Zr5PdSb3 in P6_3/mcm was studied in r2SCAN, where its plasma frequency equals 2.76 eV, its rms Fermi velocity equals 3.23 ×10⁵ m/s, its resistivity times mean free path equals 23.3 ×10⁻¹⁶ Ω m², its lowest plasma frequency equals 1.91 eV, its highest plasma frequency equals 3.96 eV and its resistivity times mean free path along best axis equals 11.8 ×10⁻¹⁶ Ω m².
Within r2SCAN, Zr2NiAl3 in P63/mmc is found to have a plasma frequency of 3.28 eV, a rms Fermi velocity of 3.33 ×10⁵ m/s, a resistivity times mean free path of 16.5 ×10⁻¹⁶ Ω m², a lowest plasma frequency of 2.65 eV, a highest plasma frequency of 4.27 eV and a resistivity times mean free path along best axis of 9.95 ×10⁻¹⁶ Ω m².
MnAg2Au in I-4m2 was studied in r2SCAN, where its plasma frequency equals 5.87 eV, its rms Fermi velocity equals 8.22 ×10⁵ m/s, its resistivity times mean free path equals 12.1 ×10⁻¹⁶ Ω m², its lowest plasma frequency equals 5.77 eV, its highest plasma frequency equals 6.07 eV and its resistivity times mean free path along best axis equals 11.4 ×10⁻¹⁶ Ω m².
WMo9 in P4/mmm was studied in r2SCAN, where its plasma frequency equals 7.86 eV, its rms Fermi velocity equals 8.36 ×10⁵ m/s, its resistivity times mean free path equals 7.07 ×10⁻¹⁶ Ω m², its lowest plasma frequency equals 7.69 eV, its highest plasma frequency equals 7.95 eV and its resistivity times mean free path along best axis equals 6.98 ×10⁻¹⁶ Ω m².
Within r2SCAN, Yb4As3 in I-43d is found to have a plasma frequency of 0.66 eV, a rms Fermi velocity of 0.41 ×10⁵ m/s, a resistivity times mean free path of 74.4 ×10⁻¹⁶ Ω m² and a spin polarisation of current of -23 %.
LiIrSb in P4/nmm was studied in r2SCAN, where its plasma frequency equals 4.13 eV, its rms Fermi velocity equals 5.04 ×10⁵ m/s, its resistivity times mean free path equals 15.5 ×10⁻¹⁶ Ω m², its lowest plasma frequency equals 3.19 eV, its highest plasma frequency equals 4.53 eV and its resistivity times mean free path along best axis equals 13.3 ×10⁻¹⁶ Ω m².
Within r2SCAN, Rh2AgGa2 in P4/mbm is found to have a plasma frequency of 4.64 eV, a rms Fermi velocity of 6.06 ×10⁵ m/s, a resistivity times mean free path of 15.3 ×10⁻¹⁶ Ω m², a lowest plasma frequency of 4.51 eV, a highest plasma frequency of 4.71 eV and a resistivity times mean free path along best axis of 14.8 ×10⁻¹⁶ Ω m².
Ce5ON4 in Immm was studied in r2SCAN, where its plasma frequency equals 3.13 eV, its rms Fermi velocity equals 3.18 ×10⁵ m/s, its resistivity times mean free path equals 20.9 ×10⁻¹⁶ Ω m², its lowest plasma frequency equals 2.91 eV, its highest plasma frequency equals 3.26 eV and its resistivity times mean free path along best axis equals 19.8 ×10⁻¹⁶ Ω m².
Ni5Al2Ge in I4/mmm was studied in r2SCAN, where its plasma frequency equals 4.13 eV, its rms Fermi velocity equals 3.94 ×10⁵ m/s, its resistivity times mean free path equals 12.6 ×10⁻¹⁶ Ω m², its lowest plasma frequency equals 3.98 eV, its highest plasma frequency equals 4.21 eV and its resistivity times mean free path along best axis equals 11.6 ×10⁻¹⁶ Ω m².
La4Zn2S in C2/m was studied in r2SCAN, where its plasma frequency equals 2.04 eV, its rms Fermi velocity equals 2.46 ×10⁵ m/s, its resistivity times mean free path equals 31.0 ×10⁻¹⁶ Ω m², its lowest plasma frequency equals 1.46 eV, its highest plasma frequency equals 2.77 eV and its resistivity times mean free path along best axis equals 18.4 ×10⁻¹⁶ Ω m².
Within r2SCAN, Sr5Pb3 in I4/mcm is found to have a plasma frequency of 0.63 eV, a rms Fermi velocity of 1.83 ×10⁵ m/s, a resistivity times mean free path of 279 ×10⁻¹⁶ Ω m², a lowest plasma frequency of 0.60 eV, a highest plasma frequency of 0.69 eV and a resistivity times mean free path along best axis of 248 ×10⁻¹⁶ Ω m².
Ca2AlSi in P2_1/m was studied in r2SCAN, where its plasma frequency equals 2.50 eV, its rms Fermi velocity equals 3.97 ×10⁵ m/s, its resistivity times mean free path equals 33.2 ×10⁻¹⁶ Ω m², its lowest plasma frequency equals 1.79 eV, its highest plasma frequency equals 2.94 eV and its resistivity times mean free path along best axis equals 26.7 ×10⁻¹⁶ Ω m².
Within r2SCAN, Sc5Pd2Ga5 in Immm is found to have a plasma frequency of 2.64 eV, a rms Fermi velocity of 2.71 ×10⁵ m/s, a resistivity times mean free path of 20.3 ×10⁻¹⁶ Ω m², a lowest plasma frequency of 2.40 eV, a highest plasma frequency of 2.81 eV and a resistivity times mean free path along best axis of 18.2 ×10⁻¹⁶ Ω m².
YAm4N5 in I4/m was studied in r2SCAN, where its plasma frequency equals 2.27 eV, its rms Fermi velocity equals 1.93 ×10⁵ m/s, its resistivity times mean free path equals 19.6 ×10⁻¹⁶ Ω m², its lowest plasma frequency equals 1.79 eV, its highest plasma frequency equals 3.00 eV and its resistivity times mean free path along best axis equals 11.9 ×10⁻¹⁶ Ω m².
Within r2SCAN, ScHf3Zn8 in P3m1 is found to have a plasma frequency of 2.95 eV, a rms Fermi velocity of 2.94 ×10⁵ m/s, a resistivity times mean free path of 19.0 ×10⁻¹⁶ Ω m², a lowest plasma frequency of 2.71 eV, a highest plasma frequency of 3.06 eV and a resistivity times mean free path along best axis of 18.6 ×10⁻¹⁶ Ω m².
LaAuZn3 in I4mm was studied in r2SCAN, where its plasma frequency equals 5.10 eV, its rms Fermi velocity equals 5.42 ×10⁵ m/s, its resistivity times mean free path equals 11.1 ×10⁻¹⁶ Ω m², its lowest plasma frequency equals 4.50 eV, its highest plasma frequency equals 5.37 eV and its resistivity times mean free path along best axis equals 9.57 ×10⁻¹⁶ Ω m².